With r2SCAN+rVV10, we obtain for the 2D heterostructure PdSe2/HfNBr an interlayer binding energy of 13.2 meV/Å², a d_interlayer of 3.39 Å and an interface dipole (ID) of 0.102 eV.